* magnesium sulfate [Cmcm], gap: G0W0: the Bethe-Salpeter equation (on r²SCAN's bands, from G0W0's gap) calculated first bright exciton energy (based on the G0W0 gap) 9.77 eV
* Mg2Ru2SiB [F222]: DFT (r2SCAN) net magnetic moment μ 0.00 Bohr magnetons per atom
* potassium iodate [I4̄2m]: DFT (r2SCAN) highest zone-centre vibrational wavenumber excluding the longitudinal-optical (LO) shift 800 cm-1, dominant Raman peak position (700–1400 cm⁻¹ window) 755 cm-1, Raman scattering efficiency of the strongest peak in the 700–1400 cm⁻¹ range 1603.3 10⁻⁹ per cm and steradian, combined scattering efficiency of all Raman peaks from 700 to 1400 cm⁻¹ (longitudinal optical phonons omitted) 2936.5 10⁻⁹ per cm and steradian, peak area of the strongest Raman mode in the 700–1400 cm⁻¹ region normalized to the area of the entire spectrum 42 %
* cadmium selenocyanate [P2₁/c]: DFT (r2SCAN) volume per atom 21.0 Å³ per atom